PBEsol gives the band of the Ge-P stretch of PH2 bonded to Ge (one mode per cell) at the reacting site after the step PH3(g) → PH2* + H* (at two bonded surface atoms (bare Ge and bare Ge)) on otherwise H-covered Si(110) (1.3 nm² cell) (remark: the product may have lower forms) a harmonic wavenumber of 334 1/cm.